DFT results

formula & symmetry & system & theory & remark & isotropic ⁷³Ge hyperfine coupling a [MHz] & axial ⁷³Ge hyperfine coupling b (A∥ = a + 2b) [MHz] \\
\hline
wurtzite AlN & P6₃mc & N-Ge pair (Nᵢ–Ge_Al), charge +1, spin 1/2, about Cs symmetry, nucleus: Ge with 4 N at 1.83 to 1.86 Å, part of the defect, 1.83 Å from the atom with the most spin & PBEsol on HSE06 geometries & the isotropic part lacks core polarization & 11.3 & 0.39 \\
rutile GeO2 & P42/mnm & Mo on Ge's site, charge +1, spin 1/2, about D2h symmetry, nucleus: Ge with 6 O at 1.85 to 1.92 Å, 2.94 Å from the atom with the most spin, mean of 2 alike & HSE06 & the isotropic part lacks core polarization & -44.9 & -0.91 \\
zinc-blende SiGe & F-43m & Cd on Si's site, an ordered alloy, charge -1, spin 1/2, about Cs symmetry, nucleus: Ge with 4 Si at 2.40 to 2.41 Å, 3.79 Å from the atom with the most spin, mean of 2 alike & DD-PBE0 on HSE06 geometries & sensitive to the k-mesh; the isotropic part lacks core polarization & -6.28 & -2.01 \\
diamond-cubic Ge & - & H-Si pair (Hᵢ–Si_Ge), at the measured lattice, charge 0, spin 1/2, about C3v symmetry, nucleus: Ge with 4 Ge at 2.43 to 2.45 Å, 6.65 Å from the atom with the most spin, mean of 3 alike & DD-PBE0 on HSE06 geometries & this charge is never the stable one; probably depends on the cell's size; the isotropic part lacks core polarization & -11.1 & 0.13 \\